{"formula": "MgO", "sg": "Fm-3m, #225", "case": "substitutional sodium impurity at the magnesium site (NaMg), charge -1, defect conc. 1E20 cm-3, w/o free-carrier scattering", "xc": "PBEsol (partly with r2SCAN force constants) + T-matrix and Boltzmann transport", "remark": "the same calculation in r2SCAN missed its lab check on dopants that give free carriers; the defect's scattering is probably a little low", "lattice thermal conductivity at 300 K with defect scattering from force-constant changes only [W/m-K]": 50.1}
{"formula": "PdAl", "sg": "P213, #198", "case": "(110)-oriented surface, outer planes as cut: Pd/Pd/AlPd/Al at depths of 0.0/0.3/1.0/1.7 Å", "xc": "optB88-vdW//rev-vdW-DF2", "remark": "not checked against measurements", "E_surf (at mid-range chemical potentials) [J/m2]": 1.95}
{"formula": "cubic InP", "sg": "F-43m, #216", "case": "substitutional hafnium impurity at the indium site (HfIn)", "xc": "HSE06 + a hydrogenic model with r2SCAN's band mass", "remark": "spin-orbit coupling matters here, and is left out; less sure for a partly filled d or f shell; this method missed its lab check", "(+1/0) defect level above the top of the valence band [eV]": 1.42, "(+1/0) defect level below the bottom of the conduction band [eV]": 0.00}
{"formula": "nitrided SiO2/Si(110)", "case": "Si atom (bonded to 1 O at 1.61 Å, 1 N at 1.78 Å and 2 Si at 2.32 to 2.40 Å; 1.8 Å from the defect's centre; 0.7 Å into the Si from the interface) at an N dangling bond (backed by two Si) (charge +1; 0.2 Å into the Si from the interface) in a stack", "xc": "r2SCAN ΔSCF on HSE06 geometries", "remark": "atoms' shifts narrowly missed their lab check; one small model of the interface; the defect has rebonded away from its first site; a final state kept from drawing electrons into an empty level; the frozen core made Si's shifts 12% too large in test molecules", "Si 2p BE shift vs. the same atom without the defect [eV]": 1.38}
{"formula": "zincblende BP", "sg": "F-43m, #216", "case": "interstitial fluorine (F_i), charge +1, defect conc. 1E20 cm-3, w/o free-carrier scattering", "xc": "r2SCAN + T-matrix and Boltzmann transport", "remark": "this method missed its lab check on dopants that give free carriers; rough, as an atom is too loosely held to be harmonic; its structure depends on the supercell's size", "reduction in lattice thermal conductivity at 300 K [%]": 48, "additional thermal resistivity at 300 K [m K/kW]": 2.0}
{"formula": "amorphous sp² network of BN", "case": "reaction B-N + HF → B-F + H-N of one molecule with one B-N bond, lowest among the bonds of this kind examined", "xc": "PBE0-D3(BJ) on r2SCAN+rVV10 geometries", "remark": "barely checked against measurements; the glass is a bond-switching model; probably about 0.2 eV too low, to judge by coupled cluster on molecules; the molecule may have easier ways to react", "transition-state energy relative to the gas-phase molecule and pristine glass [eV]": -0.44}
{"formula": "clean Si(001)-2×1 with rebonded SB steps", "case": "reaction GeH4(g) → GeH3* + H* (dissociative adsorption) at two neighbouring rebonded atoms at a step's foot (bare Si and bare Si), 4.73 nm² cell", "xc": "transition-state theory on r2SCAN+rVV10", "remark": "this method missed its lab check on barriers; other bonds change too; the steps were kept buckled, though a level form with spins is lower in some methods", "lg(k/s⁻¹), adsorbed state → TS, at 400 °C": 10.6, "lg(k/s⁻¹), adsorbed state → TS, at 600 °C": 10.9, "lg(k/s⁻¹), adsorbed state → TS, at 800 °C": 11.1, "lg(k/s⁻¹), adsorbed state → TS, at 1000 °C": 11.3}
{"formula": "CH3NH/CoSi(100) with mixed Co/Si termination", "xc": "RPBE//rev-vdW-DF2", "remark": "the same calculation in rev-vdW-DF2 missed its lab check", "formation energy w.r.t. CH4(g) + NH3(g) + H2(g) [eV]": 0.64}
{"formula": "ClF + F⁺ + 2e⁻ channel in the electron ionization of gas-phase ClF2", "xc": "r2SCAN-D4//ωB97X-D3(BJ)", "remark": "not checked against measurements", "0 K thermochemical threshold energy [eV]": 18.82}
{"formula": "wurtzite AlN", "sg": "P63mc", "case": "interstitial C, charge +3, spin 1/2, about C3v symmetry, nucleus: N with 4 Al at 1.83 to 1.91 Å, 3.41 Å from the atom with the most spin, mean of 3 alike", "xc": "DD-PBE0 on HSE06 geometries", "remark": "this charge is never the stable one; a lower, rearranged state exists", "¹⁴N Fermi contact hyperfine constant [MHz]": 2.03, "¹⁴N anisotropic hyperfine constant b (A∥ = a + 2b) [MHz]": 0.41, "¹⁴N quadrupole coupling constant e²qQ/h [MHz]": 0.15, "Voronoi spin population of the atom [electrons]": 0.006}
{"formula": "gaseous ReO2Cl2", "case": "name: dichlorodioxorhenium", "xc": "ωB97M-V without VV10//ωB97X-D3(BJ)", "electric dipole moment [D]": 0.56}
{"formula": "reaction ZnCl(NC4H8)(g) + e⁻ → Zn(NC4H8)(g) + Cl⁻(g)", "case": "ligand: pyrrolidino", "xc": "B2GP-PLYP-D3(BJ)//ωB97X-D3(BJ)", "remark": "not checked against measurements", "0 K thermochemical threshold energy [eV]": 1.01}
{"formula": "polar orthorhombic (Pca21) ZrO2 with Ce on 6.25% of the cation sites", "case": "εxx = εyy = -1% referred to the polar phase's (111) plane, this phase's own lowest-energy orientation, one SQS realization, Zr30Ce2O64", "xc": "r2SCAN+rVV10", "V/N_cation [Å^3]": 34.02, "mean in-plane stress (tensile positive) [GPa]": -3.6}
{"formula": "methylated amorphous SiO2 with 2.8 Si-CH3/nm² and 1.4 OH/nm² (model of SiOCH)", "case": "reaction O-H* + Ru(cymene)(chd) → O-Ru(chd)(cymene·H)* (Ru(cymene)(chd) = (1,3-cyclohexadiene)(p-cymene)ruthenium) at a full inhibitor layer of (dimethylamino)trimethylsilane (bound by SiMe3(NMe2) + H* → SiC3H9* + C2H7N; 0.7 per nm²), supercell area 1.45 nm², p_gas = 10 Pa", "xc": "transition-state theory on rev-vdW-DF2//r2SCAN+rVV10", "remark": "not checked against measurements; an unconfirmed saddle; one patch of a glass that a learned potential made; the product can fall back, so it assumes a further step that takes 1 s; the slab may have a lower form; with estimated vibrations", "log₁₀ of the net reaction rate per surface site (s⁻¹) at 150 °C, side reactions ignored": -25.1, "log₁₀ of the net reaction rate per surface site (s⁻¹) at 250 °C, side reactions ignored": -23.4, "log₁₀ of the net reaction rate per surface site (s⁻¹) at 350 °C, side reactions ignored": -22.3}
{"formula": "two-atom system of uncharged B and Mn in free space", "case": "unrestricted formalism, lowest electronic state obtained", "xc": "scalar-relativistic r2SCAN", "expectation value of the S² operator with the atoms 0.1 Å apart": 0.00, "expectation value of the S² operator with the atoms 0.125 Å apart": 0.00, "expectation value of the S² operator with the atoms 0.15 Å apart": 0.00, "expectation value of the S² operator with the atoms 0.2 Å apart": 0.00, "expectation value of the S² operator with the atoms 0.25 Å apart": 0.00, "expectation value of the S² operator with the atoms 0.3 Å apart": 0.00}
{"formula": "cross-layer N_TeV_Te complex in suspended monolayer 2H-MoTe2", "xc": "r2SCAN+rVV10", "remark": "such values missed their lab check", "(-1/-2) defect level above the top of the valence band [eV]": 1.79, "(-1/-2) defect level below the bottom of the conduction band [eV]": -0.61, "ε(-1/-2) vs. vacuum [eV]": -3.29}
{"formula": "hydroxylated monoclinic HfO2(-111), with 2.3 terminal OH and 2.3 bridging OH per nm²", "case": "surface Hf atom (bonded to 6 O, and to O of the adsorbate; 1.8 Å below the adsorbate-free surface's top heavy atom) beside intact adsorbed EtCOOH, coverage 0.76 per nm²", "xc": "r2SCAN ΔSCF on r2SCAN+rVV10 geometries", "remark": "its lab check passed, but had no case like this; its calibration, in a metal, may not carry over; at best metastable, as a reacted form is lower; less sure for a transition metal in a compound", "binding energy Eb of the hafnium 4f7/2 level with respect to the vacuum level of the surface without adsorbates (calibrated to one measured line) [eV]": 21.53}
{"formula": "non-crystalline InGaZnO4", "case": "O atom (bonded to 1 In, 1 Ga and 1 Zn; 3.69 Å from the defect) at interstitial H (charge +1; as a hydroxyl; nearest metals Zn at 2.3 Å, Zn at 2.4 Å, Zn at 2.5 Å, In at 2.5 Å and In at 2.7 Å)", "xc": "HSE06 on r2SCAN geometries", "remark": "such values missed their lab check; a learned potential made the glass", "¹⁷O quadrupole coupling C_Q (eQV_zz/h) [MHz]": 4.74}
{"formula": "titanium-doped tetragonal-phase ZrO2 (P42/nmc), doping level 18.8% of cation sites", "case": "cell and ions relaxed to zero stress, single Zr26Ti6O64 SQS cell", "xc": "r2SCAN+rVV10", "remark": "the tetragonal cell is distorted, and is tetragonal only on average", "V/N_cation [Å^3]": 33.29}
{"formula": "SiBr2I adsorbed on the Si-terminated HfSi(210) surface (b < c < a)", "xc": "rev-vdW-DF2", "remark": "this method missed its lab check", "E_form using HBr, SiH4, HI and H2 gases as references [eV]": -4.60}
{"formula": "P21/c ZrO2", "case": "in-plane lattice fixed to the polar phase's (001) plane at -2% biaxial strain, most stable orientation of this phase", "xc": "r2SCAN+rVV10", "average Born effective charge of Zr [e]": 5.32, "average Born effective charge of O [e]": -2.66}
{"formula": "gaseous AlC8ClH19N in the saturated vapor over solid Al2(NEt2)2(tBu)2Cl2", "case": "hypothetical molecular crystal isostructural with the Ga analogue, space group P-1, 1 f.u. per primitive cell", "xc": "PBE0-D4//rev-vdW-DF2", "remark": "the same calculation in rev-vdW-DF2 missed its lab check on differences between like compounds; melting and decomposition are ignored; this method overstates metal-organics' vapor pressures, on average over tenfold", "vapor mole fraction yi at P_sat = 1 Torr": 5.5e-09}
{"formula": "bare Cu(111)", "case": "reaction Hacac → acac* + H* (by O-H scission; Hacac = acetylacetone (enol)), 0.88 nm² cell", "xc": "rev-vdW-DF2//r2SCAN+rVV10", "remark": "r2SCAN+rVV10 missed its lab check on barriers", "activation barrier relative to the adsorbed state [eV]": 1.08, "transition-state energy relative to the separated reactants [eV]": 0.54}
{"formula": "bulk crystalline GaF3", "sg": "R-3c", "case": "etch reaction GaF3(s) + 3 CH4(g) → Ga(CH3)3(g) + 3 HF(g)", "xc": "RPBE//r2SCAN+rVV10", "remark": "only r2SCAN+rVV10 has a lab check's verdict", "total reaction energy per atom removed [eV]": 4.01}